Computed values

1. gaseous Sc(NH2)(OiPr)2, name: amidodiisopropoxoscandium: ωB97X-D3(BJ) net Hirshfeld charge on the Sc atom 0.76 e, Hirshfeld partial charge on the amido ligand -0.25 e, Hirshfeld charge on each isopropoxo ligand -0.25 e